DFT results

Compound, Space group, System, Functional, Remark, Theoretical band gap Eg [eV]
bismuth rhodium iodide (BiRhI₆), #5, under uniaxial strain of -1.5% in the [100] direction, HSE06+D3(BJ), "doubtful: the k-points may have missed a band edge, or a crossing of bands", 1.7
calcium vanadium nickel arsenide (CaVNiAs₂), #119, keeping the SrVNiAs₂ lattice, hybrid DFT (HSE06), -, 0.0